First-principles data

At the mBJ level, B8 BaO shows a calculated minimum direct gap minus fundamental gap with the modified Becke–Johnson potential of 0.05 eV.

At the mBJ level, Ba2AuN (P63/mmc) shows a calculated minimum direct gap minus fundamental gap with the modified Becke–Johnson potential of 0.09 eV.